Computed values

transition-state theory on r2SCAN+rVV10 run on α-cristobalite SiO₂(101) surface with a single-silanol density of 4.9 nm⁻², reaction O-HfI3* + H2O → O-HfI2(OH)* + HI (co-reactant's ligand exchange; following O-H* + HfI4 → O-HfI3* + HI; the grafted Hf is bonded to one O and one OH of the surface), surface supercell of 1.63 nm² (remark: this method missed its lab check on barriers; the products lie above the transition state) finished: log10 r (r in s⁻¹ per free site), from the gas phase at 1 Torr and 300 °C = 4.2, log10 r (r in s⁻¹ per free site), from the gas phase at 1 Torr and 400 °C = 4.0, log10 of the surface reaction rate constant in s⁻¹, starting from the adsorbed state, at 100 °C = 1.3, log10 of the surface reaction rate constant in s⁻¹, starting from the adsorbed state, at 200 °C = 3.8, log10 of the surface reaction rate constant in s⁻¹, starting from the adsorbed state, at 300 °C = 5.4, log10 of the surface reaction rate constant in s⁻¹, starting from the adsorbed state, at 400 °C = 6.6
ωB97M-V//ωB97X-D3(BJ) run on reactant-side complex (gas-phase protolysis, ZrF₄ + N₂H₄ → Zr(NH₂NH)F₃ + HF), S = 0 (remark: not checked against measurements) finished: enthalpy relative to the separated reactants at 298 K = -99.8 kJ mol⁻¹
RPBE//rev-vdW-DF2 run on surface reaction C₂H₅_ads → C₂H₄_ads + H_ads on CoSi(100), Co/Si termination (remark: not checked against measurements) finished: reaction energy with each species adsorbed separately = 0.14 eV
r2SCAN molecular dynamics run on bare W(100) slab, one impact of a neutral 8 eV He atom, perpendicular impact on a slab at 0 K, lateral offsets of 0.70 Å from an uppermost W and 1.64 Å from W lying 1.5 Å below the top, depth positive below the highest host atom (remark: one trajectory, not a mean) finished: Ek(projectile) at t = 19.8 fs = 6.58 eV, Ek(projectile) at t = 23.5 fs = 6.80 eV, Ek(projectile) at t = 30.5 fs = 7.34 eV, Ek(projectile) at t = 37.4 fs = 7.48 eV, Ek(projectile) at t = 40.8 fs = 7.55 eV, Ek(projectile) at t = 47.6 fs = 7.63 eV
r2SCAN+rVV10//rev-vdW-DF2 run on dissociation of adsorbed CCN into adsorbed C2 and an adsorbed N atom on Al-terminated γ-TiAl(110) (remark: the same calculation in rev-vdW-DF2 missed its lab check; the slab's lower magnetic state isn't used) finished: activation energy from the adsorbed reactant = 0.54 eV
HSE06 on r2SCAN+rVV10 geometries run on rock-salt AlN co-doped with 25 at.% Mg and 25 at.% Si (cation basis), no applied stress, one SQS realization with cell contents Al₂₄Mg₁₂Si₁₂N₄₈ (remark: not checked against measurements) finished: E_VBM − E_VBM(wurtzite), aligned at the anions = -0.20 eV, conduction band minimum relative to that of the wurtzite phase, anion-aligned = 0.58 eV
ωB97M-V//ωB97X-D3(BJ) run on gaseous BH(OMe), name: hydrido(methoxo)boron finished: positive-ion energy change on relaxing from the neutral's geometry = -1.66 eV
DFT-HSE06 run on InGaZnO₄ (#10), V_{O}-Li_{Zn} complex, cations ordered, energetically most favourable configuration at each charge (remark: not checked against measurements) finished: defect relaxation volume in charge state +1 at EF = E_VBM = -0.8 Å^3, V_rel (q = +1, EF = CBM) = 2.9 Å^3, dE_f/dε_∥ ((001) biaxial strain, tension positive, charge state +1, EF = E_VBM) = -6 meV/%, rate of change of formation energy with axial tensile strain, stress applied along [100] only, charge +1, electron chemical potential at the valence band maximum = -16 meV/%
transition-state theory on r2SCAN+rVV10 (no better than guessing on published processes) run on a-MoO₃ (4.1 OH/nm², model of Mo native oxide) vs. a-SiO₂ (4.1 OH/nm²), initial uptake of Hf(NO3)4 with no inhibitor, gas-phase precursor at a pressure of 10 Pa (remark: this method missed its lab check on sticking probabilities; first steps on ideal surfaces, not a film's selectivity; one patch of a glass that a learned potential made; the limits are for a further step that takes 1 s or no time; the slab has a lower form; this approach missed its lab check on selectivity) finished: lower limit of log10 of the uptake rate on oxidised Mo over that on SiO₂ at 150 °C = 0.0, upper estimate of the log10 relative uptake rate, surface-oxidized Mo versus SiO₂, at 150 °C = 1.8
a mean-field microkinetic model on rev-vdW-DF2 (worse than guessing on published processes) run on thermal ALD of Mo on Mo(110) from Mo(C6H6)(CO)3, then HCOOH, doses: 10 Pa for 2 s then 100 Pa for 10 s, with 5 s purges (remark: this model missed its lab check; the model has no sink for the precursor's carbon, so any that stays limits growth; no sign that the precursor is stable; saturation is unsure, as dense layers rebuild the surface; rests on which adsorbates are assumed to crowd each other; the precursor may go on decomposing, so the real window may end far lower; the film may be impure) finished: maximum deposition temperature within the ALD window, scanned from 50 to 400 °C = 325 °C
TASK on r2SCAN+rVV10 geometries run on short-circuited MoN(0001)/Pca2_1-Hf₀.₅Zr₀.₅O₂(111)/MoN(0001) heterostructure with each electrode terminated by its Mo plane, single-domain ordered-alloy film of 6 cation layers, abrupt interfaces, NiAs-type MoN coherently strained to the film, cubic fluorite as the polarization reference (remark: not checked against measurements; the electrode is strained by up to 5.4%) finished: electric field across the film thickness (negative when opposing the polarisation) = -2.0 MV/cm
r2SCAN ΔSCF run on diamond cubic Si (Fd-3m), Se on Si's site next to Sn on Si's site, charge +2, atom: Se with 3 Si at 2.48 Å and 1 Sn at 2.74 Å, part of the defect (remark: such values missed their lab check, which had only other elements; one k-point can split like atoms by about 0.3 eV) finished: initial-state Se 3d binding-energy shift with respect to the Se_Si defect with charge 0 = 1.04 eV
HSE06 on r2SCAN+rVV10 geometries run on slab model of the orthorhombic Pca21 HfO₂ (101) surface (free-standing, 6 cation layers), polarized along c, with F⁻ adsorbates on the positive surface and fluorine substituted for oxygen on the negative, each at a coverage of 1 per 36 Å² (remark: not checked against measurements; the k-mesh can miss a band edge) finished: ionization potential of the positively poled surface = 7.90 eV, ionization energy of the negative polar surface = 8.28 eV, EA of the positively polarized surface = 2.52 eV, Eea (negatively polarised face) = 2.91 eV, calculated electronic band gap (counting any surface states) = 5.37 eV
DFT-r2SCAN run on wurtzite-structure AlN with 6.25% cation-site occupancy by germanium and 2.08% charge-compensating metal-site vacancies, unstressed, one Al₄₄Ge₃N₄₈ SQS, uniform polarity inversion across the flat-layer hexagonal state (remark: the same calculation in r2SCAN+rVV10 missed its lab check; real films switch at far lower fields) finished: intrinsic coercive field from the maximum slope of the switching path, forward = 31.9 MV/cm, theoretical intrinsic coercivity from the steepest slope of the polarization-reversal path, backward = 31.7 MV/cm
DFT-PBEsol run on Co (#194), randomly distributed C interstitials, 3.1 per 100 host sites, ferromagnetic initial configuration finished: typical dNN(C–C) = 4.19 Å, typical interatomic distance from carbon to the closest cobalt atom = 1.83 Å, typical dNN(Co–Co) = 2.41 Å
RPBE run on Cu substituting for Al at the Σ5 (210)[001] symmetric tilt grain boundary in L12 Al₃Sc, number of solute atoms per unit GB area = 0.89 nm⁻² (remark: not checked against measurements) finished: segregation energy relative to the equivalent site in bulk Al₃Sc (negative if bound), most stable site = -0.51 eV
RPBE//r2SCAN+rVV10 run on Si(001)-2×1 with H termination, reaction GeCl2(g) + H* → GeHCl2* (insertion in a surface bond) at a surface Ge atom next to Ge, simulation cell of area 2.36 nm² (remark: not checked against measurements) finished: reactant Ead (negative for exothermic adsorption) = 0.28 eV, final-state energy referenced to the separated reactants = -0.32 eV
PBE0-D3(BJ) run on gas-phase reaction VEt4 + H2O → VEt3(OH) + C2H6 finished: modulus of the imaginary harmonic frequency of the transition structure = 991 cm-1, breaking O-H bond length in the transition state = 1.144 Å, breaking V-C bond length in the transition state = 2.241 Å, length of the incipient C-H bond at the first-order saddle point = 1.469 Å, length of the incipient V-O bond at the first-order saddle point = 2.061 Å
ωB97M-V//ωB97X-D3(BJ) run on the gas-phase dissociative ionization e⁻ + IrCp(PF3) → Ir(PF3)⁺ + Cp + 2 e⁻ (remark: not checked against measurements; a ground state's spin is unsure) finished: thermodynamic threshold energy at 0 K = 11.44 eV
r2SCAN+rVV10 run on bare TiN(100), reaction [C2H5O]* + HfCl4 → Cl* + [C2H5O]HfCl3 at a full inhibitor layer of ethanol (bound by EtOH → C2H5O* + ½ H2; 6.7 per nm²), 1.78 nm² cell (remark: not checked against measurements; from a constrained structure, not a true saddle; the constraint may raise the top) finished: transition-state level, with the zero of energy at the separated reactants = 1.19 eV, activation energy from the adsorbed state = 1.57 eV
DD-PBE0 on HSE06 geometries run on 3C-SiC (F-43m), vacancy of Si, 3C polytype, charge -1, spin 3/2, about Td symmetry, nucleus: Si with 4 C at 1.89 Å, 3.46 Å from the atom with the most spin, mean of 12 alike finished: Voronoi spin population of the atom = -0.001 electrons
optB88-vdW//rev-vdW-DF2 run on SiHF₃(ads) on the mixed Ni–Si termination of NiSi(010) (unit cell edges b < a < c) (remark: the same calculation in rev-vdW-DF2 missed its lab check; some starts fell apart, so it may be short-lived) finished: binding energy to the surface (negative if bound) = -0.40 eV, energy of formation from HF(g), SiH₄(g) and H₂(g) = -4.46 eV
rev-vdW-DF2 run on CH₃C(C)CHC(C)CH₃* → CH₃C(C)CHC(C)CH₂* + H* on Ru(0001) already carrying 3.9 × 10¹⁴ O adatoms/cm², A = 1.02 nm² (remark: not checked against measurements) finished: reaction energy with each species adsorbed separately = 0.51 eV
transition-state theory on RPBE//r2SCAN+rVV10 run on H-covered AlN(0001)-(2×2) surface with N adatoms, reaction SiH4(g) + H* → SiH3* + H2(g) (exchange with a surface group; the molecule's H atom bonds to the surface group's H atom, and the rest of the molecule stays on the surface) at a surface N adatom, surface supercell of 1.00 nm² (remark: not checked against measurements) finished: log10 r (r in s⁻¹ per free site), from the gas phase at 1 Torr and 1100 °C = -7.6, log10 r (r in s⁻¹ per free site), from the gas phase at 1 Torr and 1350 °C = -5.8, log10 r (r in s⁻¹ per free site), from the gas phase at 1 Torr and 1600 °C = -4.5
LAK on r2SCAN geometries run on amorphous mixed oxide of indium, gallium and zinc in the atomic proportions 1:1:4, O atom (bonded to 3 In and 1 Zn; 2.76 Å from the defect) at an O vacancy holding one H (charge +1; as H on metal; the missing O was bonded to 1 In and 3 Zn; nearest metals Zn at 1.7 Å, Zn at 1.9 Å, In at 2.2 Å, Zn at 2.5 Å and Ga at 3.6 Å) (remark: such values missed their lab check; a learned potential made the glass) finished: NQCC C_Q for ¹⁷O = -2.60 MHz
r2SCAN with semicore states run on amorphous In-Ga-Zn oxide (In:Ga:Zn = 4:2:3), In atom (bonded to 5 O at 2.08 to 2.29 Å), defect-free, quenched sample 3 (remark: such values missed their lab check, which had only other elements; a learned potential made the glass) finished: C_Q (e²qQ/h) of ¹¹⁵In = -115 MHz
r2SCAN + spin-orbit coupling + Boltzmann transport with a constant mean free path run on SrPd₅ (#191), r2SCAN-relaxed structure (remark: the same calculation in r2SCAN missed its lab check; the mean Hall coefficient's sign depends on the scattering that is assumed) finished: ordinary Hall coefficient R0 at 295 K in a weak field parallel to a (negative for electron-like carriers) = 0.293 ×10⁻¹⁰ m³/C, 295 K low-field ordinary Hall coefficient (B along c, electrons negative, holes positive) = 2.28 ×10⁻¹⁰ m³/C, direction-averaged ordinary low-field Hall coefficient RH at 295 K (negative for electrons) = 0.956 ×10⁻¹⁰ m³/C
LC-ωPBE-D3(BJ)/SMD//B3LYP-D4 run on H₂SO₄-induced Ti–N bond rupture in the oxidized titanium nitride surface model Ti(OH)₃-NHTi(OH)₃ under aqueous conditions, 3 additional explicit water molecules, 1 M preassociated etchant, incoming ligand binds to the metal first (remark: this method missed its lab check; no saddle was found, so a constrained structure stands in for it; includes the metal's uptake of water; the metal may hold too few waters; forms with a further bridge, which can be much lower, were left out) finished: Gibbs energy ΔG of the Ti–N bond-breaking transition state TS3 at 25 °C referenced to infinitely separated reactants = -46.6 kJ mol⁻¹
HSE06-D3//r2SCAN+rVV10 run on H₂ adsorption on chlorinated rutile-phase TiO₂(110) (2.6 Cl_t and 2.6 Cl_br per nm²), molecular adsorption, coverage 0.87 nm⁻² (remark: not checked against measurements; depends on the slab's thickness) finished: ΔE_ads (negative means binding) = -0.23 eV
r2SCAN+rVV10 run on 5-atom Rh cluster on β-Si₃N₄(101̄0) with 4.5 NH₂ and 4.5 NH per nm², most stable configuration found, no reaction with the surface (remark: this method missed its lab check; may include a change of the surface itself; an atom lies within the surface) finished: energy per atom relative to the bulk metal = 2.34 eV, average binding energy per atom of the supported cluster, free-atom reference (positive = bound) = 3.45 eV, binding energy relative to separate adsorbed clusters of 3 and 2 atoms (positive if bound) = 3.61 eV
r2SCAN+rVV10 run on H-covered Ge(111) with one adatom bound to each topmost Ge, etch step (*Ge)3GeH + HBr(g) → (*Ge)2GeHBr + *GeH (HBr breaking the Ge-Ge back bond), in-plane cell area of 1.25 nm² finished: new Ge-Br bond length in the product = 2.35 Å, new Ge-H bond length in the product = 1.53 Å
r2SCAN-D4//ωB97X-D3(BJ) run on the gas-phase dissociative ionization e⁻ + SiH2ClI → SiH2I + Cl⁺ + 2 e⁻ (remark: not checked against measurements) finished: thermodynamic threshold energy at 0 K = 17.49 eV